Simulation summary

We ran HSE06 on the C3GaNSi3(1 0 -1) surface (space group #6) (C-terminated, with Si beneath, from the bulk band edges) and found that its conduction band minimum below the vacuum level is 3.21 eV. When a (1 0 0)-oriented surface of nickel manganese oxide NiMn4O8 (space group #12) (terminated by 2 O, with Mn beneath, from the bulk band edges) is calculated with HSE06, the conduction band minimum below the vacuum level is 4.62 eV. We ran r2SCAN on the B6Ba3F2O11(0 0 1) surface (space group #4) (BaO-terminated, with BO beneath, from the bulk band edges) and found that its conduction band minimum below the vacuum level is -0.35 eV. When a (1 1 0)-oriented surface of strontium palladium oxide Sr2PdO3 (space group #71) (O-terminated, with Sr2PdO2 beneath, from the bulk band edges) is calculated with HSE06, the conduction band minimum below the vacuum level is 4.08 eV. We ran HSE06 on the pyrite-type MgTe2(1 1 0) surface (terminated by MgTe2 (out of Mg2Te2), with Te beneath, from the bulk band edges) and found that its conduction band minimum below the vacuum level is 3.71 eV. When a (0 1 1)-oriented surface of strontium gallium selenide SrGa2Se4 (space group #66) (terminated by 2 Se, with Ga beneath, from the bulk band edges) is calculated with r2SCAN+rVV10, the conduction band minimum below the vacuum level is 4.06 eV. When a (0 1 0)-oriented surface of barium tin sulfide BaSn2S5 (space group #56) (BaS-terminated, with S beneath, from the bulk band edges) is calculated with r2SCAN+rVV10, the conduction band minimum below the vacuum level is 2.91 eV. We ran r2SCAN on the infinite-layer CaCuO2(1 1 2) surface (terminated by a half layer of O, with CaCu beneath, from the bulk band edges) and found that its conduction band minimum below the vacuum level is 4.39 eV.